First-principles data

Crystal & Symmetry & Case & Theory & Remark & Result \\
\hline
orthorhombic ordered Mg₀.₅Zn₀.₅O & Pmc2₁ & W in an interstitial position, ordered phase of the alloy & DD-RSH-CAM & this charge state isn't settled & shortest W–O bond length, q = 0 1.84 Å \\
zircon-type ZrSiO₄ & - & W substituting for Zr & DD-RSH-CAM & - & shortest W–O bond length, q = -1 2.09 Å; displacement of W from the lattice site in charge state -1 0.36 Å; shortest W–O bond length, q = -2 2.05 Å; displacement of W from the lattice site in charge state -2 0.36 Å \\